Computed values

formula & space group & case & method & cutoff frequency for 50% of the phonon heat transport in 100 nm grains [cm-1] & cutoff frequency for 90% of the phonon heat transport in 100 nm grains [cm-1] \\
\hline
KAlTe₂ & I4/mcm & 600 K & r2SCAN+rVV10 & 52 & 298 \\
Sr4Al6O12Te & I-43m & at 300 K & r²SCAN & 223 & 512 \\
SrY2S4 & Pnma & at 600 K & r²SCAN & 60 & 160 \\
Ca₃AsP & P2₁/c & 600 K & r2SCAN+rVV10 & 57 & 188 \\
Ni₂PdO₄ & Cmmm & 300 K & r2SCAN+U & 128 & 324 \\
TiRuRhAl & F-43m & 600 K & r²SCAN & 146 & 264 \\
VO₂F & Cc & 300 K & r²SCAN & 113 & 497 \\
Gd₃ONSe₂ & C2/m & 600 K & r²SCAN & 61 & 163 \\
RhTeCl & C2/m & 600 K & r2SCAN+rVV10 & 60 & 107 \\
Li₄P₂O₇ & P-1 & 600 K & r²SCAN & 67 & 233 \\
inverse spinel NiAl₂O₄ & P4₁22 & 600 K & r2SCAN+U & 125 & 302 \\
Cu2SiTe3 & Cc & at 300 K & r2SCAN+rVV10 & 46 & 100 \\
CrBO3 & R-3c & at 300 K & r2SCAN+U & 187 & 328 \\
In3Al5O12 & Ia-3d & at 300 K & r²SCAN & 62 & 375 \\
Cd4Te3S & Pmn21 & at 300 K & r2SCAN+rVV10 & 29 & 79 \\
Li₃Sc(BO₃)₂ & P2₁/c & 600 K & r²SCAN & 90 & 240 \\
K₂SrNb₆Cl₁₈ & R-3 & 300 K & r²SCAN & 28 & 48 \\
Y₂CBr₂ & R-3m & 600 K & r2SCAN+rVV10 & 74 & 179 \\
Cd₄TeSeS₂ & I-42m & 300 K & r2SCAN+rVV10 & 36 & 96 \\
double perovskite Cs2NaFeCl6 & Fm-3m & at 300 K & r2SCAN+U+rVV10 & 40 & 185 \\
BeZnGe₂As₄ & I-4 & 600 K & r²SCAN & 68 & 129 \\
BaZnO₂ & Cmcm & 300 K & r²SCAN & 72 & 240 \\
Sr3InCrO6 & R-3c & at 300 K & r2SCAN+U & 84 & 204 \\
K₂CaThSe₄ & P2/m & 300 K & r2SCAN+rVV10 & 60 & 122 \\